slab model of the orthorhombic Pca21 ZrO₂ (111) surface (free-standing, 6 cation layers), polar axis c, 1 OH⁻ on the positive face and 1 H⁺ on the negative face, with 2 Al for Zr and 1 O vacancy per 46 Å² cell, dopants in the outermost cation layer at the negative face; r2SCAN on r2SCAN+rVV10 geometries (remark: not checked against measurements; includes a lasting rearrangement of the host); Al solution energy referenced to α-Al2O3 and m-ZrO₂ 0.654 eV per Al